Calculated properties

| Compound | Space group | System | Method | Remark | Result |
|---|---|---|---|---|---|
| Pb$_4$MgSe$_2$Te$_3$ | I4mm | - | GFN1-xTB (tight binding) | - | volume 27 Å^3/atom |
| C$_5$H$_{14}$ClN$_3$ | P2$_1$/c | under 8 GPa pressure | r²SCAN+D3(BJ) | doubtful: the cell isn't fully relaxed | calculated smallest direct gap 4.709 eV |
| Zr2Co3NiSi4 | C222 | - | BEEF-vdW | doubtful: it includes the strain energy of another functional's geometry | enthalpy of formation -0.8 eV/atom |
| CuAl$_2$SbSe$_2$ | I$\bar{4}$m2 | - | DFT-r2SCAN | - | orientationally averaged effective hole mass (harmonic average) 0.312 m_e |
| GdHgGa | P6$_3$/mmc | - | SevenNet-l3i5 (machine-learned potential) | - | C44 27.30 GPa; Poisson's ratio ν$_H$ in the Hill approximation 0.323; polycrystalline P-wave velocity 3.143 km s⁻¹; S-wave velocity of the polycrystalline material 1.607 km s⁻¹; Θ$_D$ (elastic) 188.1 K |
| GaS | R$\bar{3}$m | under 1 GPa pressure | rev-vdW-DF2 | - | orientationally averaged effective hole mass (harmonic average) 0.344 m_e |
| LaTeO | Cmce | - | DFT-PBEsol | - | volume 23 Å^3/atom |
| Ba$_2$CaTaO$_6$ | C2/m | - | DFT-r2SCAN | - | enthalpy of formation -3.1 eV/atom |
| Mg$_2$AgAlS$_4$ | Aem2 | - | SOGGA11 | - | calculated band gap 1.8 eV |
| Ti4NbMo3Fe4 | P2/m | at 4 GPa | DFT-r2SCAN | - | unit-cell edge length a 5.107 angstrom; b 5.108 angstrom; unit-cell parameter c 6.588 angstrom; mass per unit volume 7.687 g/cm^3; avg. NN distance r$_{NN}$ 2.532 angstrom; distance from iron to the closest atom in its first coordination shell 2.424 angstrom |
| NbIr$_2$Al$_5$ | I4/mmm | keeping the NbNi$_2$Al$_5$ lattice | DFT-HSE06 | - | density of states N(E) averaged over approximately E$_F$ ± 0.2 eV 0.048 states/eV per atom; modulus of rigidity (Hill average) 139.6 GPa; Hill-averaged Young's modulus 348.1 GPa; C11 414.1 GPa; C12 149.4 GPa; C13 150.3 GPa |
| Cs3O4F | I4/mmm | - | SevenNet-0 (machine-learned potential) | - | minimum optical phonon frequency ω$_{min}$ at the Γ point (imaginary modes negative) -41.43 cm⁻¹ |
| K$_2$CaBr$_4$ | I4/mmm | - | GW (G0W0 from r²SCAN) | - | calculated smallest direct gap 6.724 eV |
| BeCaO$_2$ | I$\bar{4}$2d | under biaxial strain of +0.5% in the (001) plane | vdW-DF3-opt1 | - | volume 10 Å^3/atom |
| delta-GaSe | - | under uniaxial strain of +2.4% in the [1$\bar{1}$00] direction | r²SCAN+D3(BJ) | - | E$_{strain}$ 3.916 meV per atom; uniaxial normal stress (compression negative) 2.202 GPa |
| Sc5AuAg4 | P4/mmm | - | DFT-HSE06 | - | volume 20 Å^3/atom |